Q: What does DFT (r2SCAN) give for a SrCa₂AlO₄F(101) slab in I4/mcm?
A: The ionization potential is 5.70 eV.

Q: What does r²SCAN+U give for a cuprous oxide(401) slab in C2/m?
A: The ionization potential is 6.07 eV.
Experiment gives Cu2O (Pn-3m) an ionisation energy of 5.4 eV.

Task: estimate the r²SCAN+rVV10 result for an Er₂TeSe₂(011) slab in Immm (remark: 4f levels left out).
Answer: ionization potential 5.81 eV

Q: What does r²SCAN+rVV10 give for a Ba₂Nb₂O₇(001) slab in Pnma?
A: The ionization potential is 7.34 eV.

Task: estimate the DFT (r2SCAN) result for the (0001) surface of α-quartz GeO2 in P3121.
Answer: ionization potential 8.71 eV

Q: What does r²SCAN+rVV10 give for a PmCd₂F₇(101̄0) slab in P6₃/mmc (remark: 4f levels left out)?
A: The ionization potential is 8.37 eV.

Q: What does DFT (r2SCAN) give for a Ba₂GaSbO₆(311) slab in Fm3̄m?
A: The ionization potential is 4.73 eV.

Task: estimate the r²SCAN+rVV10 result for the (100) surface of Si2As4Se in Pnma.
Answer: ionization potential 5.19 eV